Calculated properties

compound & space group & case & method & remark & result \\
\hline
ordered Hf$_{0.5}$Zr$_{0.5}$O$_2$ & Pc & aluminum–carbon defect pair (Al$_{Hf}$–C$_{O}$), polar orthorhombic phase, alternating Hf and Zr (001) planes, 0 charge state, 3-fold coordinated O site, C1 symmetry & PBEsol at r2SCAN's lattice & - & C-O bond distance at the defect site 1.459 Å; average distance between the defect Al atom and 2 neighboring O atoms 1.813 Å \\
short-circuited W(110)/Pca2_1-Hf$_{0.5}$Zr$_{0.5}$O$_2$(001)/W(110) heterostructure & - & N = 8 cation planes, ordered solid solution, bcc W coherently strained to the film, abrupt single-domain slab, P measured from cubic Fm-3m fluorite, one monolayer of Pt in place of the top electrode's first plane, polarized toward the top interface & TASK on r2SCAN+rVV10 geometries & not checked against measurements; an electrode reconstructed & out-of-plane internal field E$_{int}$ in the film (positive if parallel to the polarization) 8.5 MV/cm \\